Simulation summary

According to DFT-r2SCAN, an O atom (bonded to 3 In and 1 Zn; 3.81 Å from the defect) at an O vacancy holding two H (charge 0; as two H on metals; the missing O was bonded to 4 In; nearest metals In at 1.7 Å, In at 2.4 Å, In at 2.4 Å, In at 2.8 Å and Zn at 3.7 Å) in amorphous oxide of In and Zn in the atomic ratio 2:1 (remark: such values missed their lab check; a learned potential made the glass; includes a lasting rearrangement of the glass) has a nuclear quadrupole coupling constant C_Q of ¹⁷O of 2.07 MHz and a ηQ of 0.40. According to HSE06 on r2SCAN geometries, an In atom (bonded to 6 O at 2.06 to 2.39 Å) in a-InGaZnO4 model prepared by cooling at 3 K/ps (defect-free, quenched sample 6) (remark: such values missed their lab check, which had only other elements; a learned potential made the glass) has a ¹¹⁵In quadrupolar coupling constant C_Q of 249 MHz. At the r2SCAN on r2SCAN+rVV10 geometries level, 2H-MoTe2 (P63/mmc) with Ru on 4.17% of the Mo sites (5.4×10²⁰ cm⁻³) (bulk layered crystal, periodic array of neutral dopants, at the undoped r2SCAN+rVV10 lattice, site symmetry mm2, no spin-orbit coupling) (remark: not checked against measurements; another form is close in energy, and other methods may prefer it) shows an energy of the conduction valley at K relative to the band edge in the undoped host of 0.139 eV, a doped-minus-undoped energy of the conduction valley at K relative to the conduction band edge of -0.018 eV, an Ev − Ev,K (undoped host) of 0.071 eV and a variation with doping of the valence-band valley depth at K below the VB maximum of -0.004 eV. At the HISS level, O vacancy with 2 added H atoms near the amorphous SiO2/amorphous InGaZnO4 interface (2.2 Å into the amorphous InGaZnO4 from interface 2) (remark: one site in one model; the glass itself may hold the carrier; the passivant doesn't stay bonded at the defect; a nearby site is lower; a lower state of another sort isn't counted; includes a wider rearrangement of the stack; an unsure charge correction; the same calculation in HSE06 missed its lab check) shows a defect level (+4/+2) above EV of a-InGaZnO4 of 3.44 eV.